Computed values

Ni$_4$PtSr (#187) | PET-OMat-S (machine-learned potential) | volume: 15.5 Å³/atom
Sc$_2$Te (#186) | DFT (PBEsol) | volume: 25.3 Å³/atom
BaFe2Sb4O14 (C2/c) | HLE17 | largest spin moment on one atom: 4.009 μB
BiLa$_4$Mg$_4$Sb$_3$O$_2$ (#38) | optB86b-vdW (remark: doubtful: it includes the strain energy of another functional's geometry) | formation energy: -1.42 eV/atom